Simulation summary

| Formula | Symmetry | System | Functional | Remark | Result |
|---|---|---|---|---|---|
| wurtzite GaN(0001) sandwiched between short-circuited Zr(0001) electrodes | - | 8 cation planes thick, hcp Zr strained to fit the film, single domain | r²SCAN+rVV10 | not checked against measurements | average out-of-plane polar cation–anion displacement in the bulk 0.64 angstrom |
| low-density a-InGaZnO₄ model with ρ = 5.24 g·cm⁻³ | - | H atom (neighbours Zn at 1.66 Å (which has 3 O), Zn at 1.75 Å (3 O); nearest O at 2.79 and 2.95 Å) at interstitial H (charge -1; as H on metal; nearest metals Zn at 1.7 Å, Zn at 1.8 Å, Ga at 3.3 Å, In at 3.5 Å and In at 3.6 Å) | LAK on r²SCAN geometries | such values missed their lab check, which had only other elements; a learned potential made the glass; usually not the lowest form at this charge; includes a lasting rearrangement of the glass | quadrupolar coupling C_Q(²H) 0.083 MHz; quadrupolar asymmetry 0.01 |
| amorphous WO₃ slab with a surface OH density of 4.1 per nm², modeling the native oxide on tungsten | - | reaction [C2H3O2]* + Ru(EtCp)2 → EtCp* + [C2H3O2]Ru(EtCp) (Ru(EtCp)2 = bis(ethylcyclopentadienyl)ruthenium) at a full inhibitor layer of acetic acid (bound by AcOH + OH* → C2H3O2* + H2O; 3.4 per nm²), less one molecule per cell,, 1.46 nm² cell, gas at 10 Pa | transition-state theory on optB88-vdW//r²SCAN+rVV10 | not checked against measurements; a higher saddle may lie on the way; an inhibitor lifts off the surface, over an unknown barrier; from a constrained structure, not a true saddle; its electronic state is in doubt; may be too low, as electrons probably enter the slab's coarsely sampled conduction band; one patch of a glass that a learned potential made; with estimated vibrations | log10(r_net / s⁻¹) per site at 150 °C, competing reactions neglected -29.4; log10(r_net / s⁻¹) per site at 250 °C, competing reactions neglected -23.0; log10(r_net / s⁻¹) per site at 350 °C, competing reactions neglected -18.8 |
| polar orthorhombic Hf₀.₅Zr₀.₅O₂ (space group 29) with cation-site Ca at 3.12% and compensating O vacancies on 1.56% of the O sublattice | - | (111) film at -2% biaxial strain, one quasi-random Zr16Hf15CaO63 cell, uniform polarization reversal with oxygen crossing the cation planes, through Pbcm | r²SCAN+rVV10 | not checked against measurements | barrier height for polarization switching 135.9 meV per formula unit; total energy change on polarization reversal with the dopant configuration frozen 1.6 meV per formula unit; ferroelectric polarization Ps along c, half of the total reversal 2P_s 64.5 μC/cm2; out-of-plane spontaneous polarisation 38.5 μC/cm2 |
| CF₃ adsorbed on the clean NiAl(110) surface | - | coverage 1.08 per nm², reacted: split into CF2 (on Ni) and F (on Al), 1 C-F bond opened | r²SCAN+rVV10 | this method missed its lab check; other products may be lower | reactive chemisorption energy, gas-phase reference (negative = exothermic) -2.53 eV |
| bare Mo(110) | - | Mo(CO)6 adsorbed on a full inhibitor layer of pivalic acid (bound by tBuCOOH → C5H9O* + O* + ½ H2; 2.6 per nm²), less one molecule per cell,, 1.54 nm² cell, gas at 10 Pa | transition-state theory on rev-vdW-DF2//r²SCAN+rVV10 | not checked against measurements; with estimated vibrations | log10 θeq of the intact molecule at 250 °C, neglecting reactions -8.7 |
| nickel (100) surface, bare before adsorption, with 4.2 × 10¹⁴ N atoms/cm² adsorbed | - | reaction N(g) → N(surface), 0.96 nm² cell | rev-vdW-DF2//r²SCAN+rVV10 | r2SCAN+rVV10 missed its lab check; its electronic state is in doubt | average reaction energy from zero to this coverage -6.27 eV |
| gaseous In(MeCp)Me2 | - | name: dimethyl(methylcyclopentadienyl)indium | r²SCAN-D4//ωB97X-D3(BJ) | not checked against measurements | vertical ionization energy 7.51 eV; ionization energy (adiabatic) 7.02 eV; EA_ad (rearranged anion structure) 0.65 eV; E(neutral) − E(anion) at the rearranged anion geometry 1.43 eV |
| the gas-phase ion-pair formation e⁻ + VI3 → VI2⁺ + I⁻ + e⁻ | - | - | PBE0-D3(BJ)//ωB97X-D3(BJ) | not checked against measurements | thermochemical threshold at 0 K 7.66 eV |
| Ti segregated at the Σ3 (111)[11̄0] symmetric tilt grain boundary in fcc Rh | - | one solute atom per 0.75 nm² | RPBE | the same calculation in r2SCAN missed its lab check | min E_seg vs. substitutional solute in bulk Rh (E_seg < 0: segregation favored) -0.08 eV |
| fluorinated α-phase Al₂O₃(0001) with 10.2 F per square nanometre | - | reaction AlI3* → Al vacancy + AlI3(g) at a top Al atom (originally bonded to 3 F and 3 O), in a rebuilt form of the surface, 1.37 nm² cell | r²SCAN+rVV10 | not checked against measurements; a state may be metastable; the starting site has a lower form; the surface has many rebuilt forms, and lower ones may exist | energy to desorb the etch product 3.47 eV |
| Si(100) slab with HF uptake of 5.1 molecules per square nanometre, built from the bare p(2×2) surface with buckled dimers | - | reaction HF(g) → HF(surface, split or whole), 1.18 nm² cell | rev-vdW-DF2//r²SCAN+rVV10 | r2SCAN+rVV10 missed its lab check on metals; a rebuilt layer, which a real surface needn't reach | average reaction energy from zero to this coverage -2.43 eV; interval-averaged reaction energy (coverage from 3.4/nm² to the current coverage) -1.56 eV |
| titanium aluminide | #123 | randomly located aluminum vacancy defects (V_Al), 2.9 per 100 lattice sites, or 6% of the Al sites | GGA-PBEsol | - | Fermi-level DOS per atom 0.94 states/(eV atom) |
| surface formed by adsorbing HCl on bare rutile TiO₂(110) at an areal density of 3.5 nm⁻² | - | reaction HCl(g) → HCl(surface, split or whole), 1.15 nm² cell | HSE06//r²SCAN+rVV10 | not checked against measurements; a rebuilt layer, which a real surface needn't reach; sensitive to the slab's thickness | average reaction energy from zero to this coverage -1.00 eV; interval-averaged reaction energy (coverage from 2.6/nm² to the current coverage) -0.83 eV |
| NbC | Fm-3m | Ru migration by the vacancy mechanism, on Nb's site, paired with a vacancy of Nb | optB86b-vdW on r²SCAN geometries | not checked against measurements; activation energies built on it missed their lab check | migration energy for three-dimensional diffusion 4.42 eV; maximum saddle-point energy of the dopant-moving jumps, with the lowest dopant–vacancy pair as zero 2.96 eV |
| Pb₂BiAuTe₂S₃ | #59 | r2SCAN structure, axes a < c < b | HSE | without dispersion, so weakly bound layers or chains may lie too far apart | ballistic conductance per unit area across the (111) plane 0.0993 ×10¹⁵ S/m² |
| an isolated pair of neutral Mn and La atoms | - | lowest electronic state found, spin-unrestricted | scalar-relativistic r²SCAN | - | number of excess majority-spin electrons at a distance of 1.5 Å 0.00; number of excess majority-spin electrons at a distance of 1.6 Å 2; number of excess majority-spin electrons at a distance of 1.8 Å 2 |
| α-cristobalite SiO₂(101) surface with a single-silanol density of 4.9 nm⁻² | - | reaction O-SiH(NMe2)2* + OH → O-Si(NMe2)2(OH)* + H (ligand's substitution by a radical; following O-H* + SiH(NMe2)3 → O-SiH(NMe2)2* + HNMe2; the grafted Si is bonded to one O of the surface), 1.63 nm² cell | RPBE//r²SCAN+rVV10 | not checked against measurements; a higher saddle may lie on the way; depends on whether the radical takes a hydrogen bond | transition-state energy relative to the separated reactants -1.20 eV; Eb,rev referenced to the adsorbed products 0.02 eV; overall activation energy, largest rise from any state to a later one, with desorption included 0.03 eV |
| h-boron nitride | - | C-for-N substitution, at the measured lattice, charge 0, spin 1/2, about D3h symmetry, nucleus: B with 3 N at 1.44 to 1.45 Å, 3.85 Å from the atom with the most spin, mean of 6 alike | PBEsol on HSE06 geometries | - | isotropic component of the boron-11 hyperfine interaction -1.46 MHz; dipolar hyperfine coupling T of ¹¹B (A∥ = a_iso + 2T) 0.35 MHz; boron-11 quadrupole coupling constant (QCC) 3.48 MHz; integrated spin magnetization in the atom's Voronoi volume 0.001 electrons |
| wurtzite ZnO | P63mc | In on Zn's site next to Sn on Zn's site, charge +1, atom: In with 4 O at 2.07 to 2.12 Å, part of the defect | r²SCAN | - | net Bader charge on In in the ground state 1.69 e |
| elementary step *AlH(N(CH₃)₂) → *AlH + *N(CH₃)₂ on the Al termination of RuAl(100) | - | - | rev-vdW-DF2 | this method puts whole depositions too far uphill | ΔE_rxn (species adsorbed separately) 0.70 eV |
| diamond (carbon) | - | Fe substitutional, net spin 0 μB at charge 0 and 1 μB at charge -1 | DD-r²SCAN | - | mass-weighted structural difference ΔQ = (Σ mi ΔR_i²)^½ between charge states 0 and -1 0.84 amu^½ Å; maximum displacement of any atom between the q = 0 and q = -1 geometries 0.11 angstrom |
| Al–Ag pair (neutral atoms, isolated) | - | lowest electronic state found, relative to the separate atoms | scalar-relativistic MP2 | not checked against measurements | V(r = 1.1 Å) 62.68 eV; V(r = 1.2 Å) 39.25 eV; V(r = 1.3 Å) 24.64 eV; V(r = 1.4 Å) 15.27 eV; V(r = 1.5 Å) 9.187 eV; V(r = 1.6 Å) 5.162 eV |
| gaseous WH4 | - | name: tungsten tetrahydride | ωB97M-V without VV10//ωB97X-D3(BJ) | not checked against measurements | rotationally averaged electronic polarisability in the static limit 7.20 Å3 |